Simulation summary

Compound & Symmetry & System & Theory & Bader charge of Te (on the site nearest the fault plane) [e] & Distance from Te to its nearest atom (on the site nearest the fault plane) [Å] & Bader charge of Te (far from the fault) [e] & Distance from Te to its nearest atom (far from the fault) [Å] & Relaxation volume (far from the fault) [Å³] \\
\hline
cubic ZnS & #216 & Te_S at the (111) intrinsic stacking fault, net charge 0 e & r²SCAN & -0.63 & 2.559 & -0.62 & 2.556 & 15.7 \\